First-principles data

crystal & space group & theory & rigidity modulus [GPa] & E [GPa] \\
\hline
Hg$_4$Sn$_{23}$ & I$\bar{4}$3m, No. 217 & r2SCAN+rVV10 & 23 & 58 \\
PbSc$_3$Te$_6$ & C2/m, No. 12 & PBEsol & 17 & 44 \\
CaAs$_2$O$_6$ & P$\bar{3}$1m, No. 162 & r²SCAN & 73 & 185 \\
Ti3V5Al & Imm2 & PBEsol & 41 & 112 \\